Simulation summary

crystal	symmetry	functional	result
C<sub>30</sub>H<sub>36</sub>S<sub>4</sub>	#2	r2SCAN+rVV10	minimum C–H interatomic distance 1.08 angstrom; C–C nearest-neighbor distance 1.36 angstrom; minimum C–S interatomic distance 1.71 angstrom
Li<sub>2</sub>Ca<sub>2</sub>Si<sub>2</sub>O<sub>7</sub>	#178	r2SCAN	minimum Si–O interatomic distance 1.62 angstrom; minimum Li–O interatomic distance 1.87 angstrom; minimum Ca–O interatomic distance 2.31 angstrom
RbKFeBr<sub>4</sub>	#2	r2SCAN+U+rVV10	minimum Fe–Br interatomic distance 2.44 angstrom; minimum K–Br interatomic distance 3.31 angstrom; minimum Rb–Br interatomic distance 3.40 angstrom
C18H16O6	P-1	r2SCAN+rVV10	minimum C–H interatomic distance 1.08 angstrom; minimum C–O interatomic distance 1.23 angstrom; C–C nearest-neighbor distance 1.38 angstrom